Simulation summary

With HSE06-D3(BJ) on r²SCAN+rVV10 geometries, we obtain for a single CO2 molecule on free-standing monolayer hexagonal BN with a four-ring, pyrene-like nanopore of 16 missing atoms, rimmed by 10 atoms each with one H (the relaxed defect's two sides differ, and one is called the upper) (remark: r2SCAN+rVV10 missed its lab check on the few such cases measured; partly strain, at r2SCAN+rVV10's lattice constant; only a gas that has settled in a well meets a barrier) an energy of the penetration transition state with respect to the free gas of -0.132 eV.